We ran r2SCAN on HSE06 geometries on the Ta-C pair (Ta_Hf–C_O) in monoclinic HfO2 (charge 0, spin 1/2, on the O site with 4 Hf at a mean 2.20 Å, about C1 symmetry, nucleus: O with 3 Hf at 2.13 to 2.29 Å and 1 Ta at 2.26 Å, 2.62 Å from the atom with the most spin) (remark: this charge is never the stable one; in a test radical the isotropic part was over 25% off the all-electron value) and found that its a_iso(¹⁷O) is -17.4 MHz and its ¹⁷O anisotropic HFCC A_aniso (A∥ = A_iso + 2A_aniso) is -5.08 MHz.
We ran B3LYP-D4/C-PCM on scission of the Si-O bond of SiH(CH3)2-OSiH3 by water in aqueous medium, with SiH(CH3)2-OSiH3 a cluster model of a silylated oxide or low-k film (model with 3 extra explicit waters, reacting directly in pure water without forming an adduct) (remark: this method missed its lab check) and found that its increase in Gibbs energy at 25 °C across the pair of points setting the barrier in ωB97M-V is 128.7 kJ mol⁻¹.